| crystal | space group | method | density of electronic states g(E) within roughly 0.4 eV on either side of the Fermi level [states/eV per atom] |
|---|---|---|---|
| PtSn$_{2}$WTe$_{8}$ | P3m1 | vdW-DF2 | 0.664 |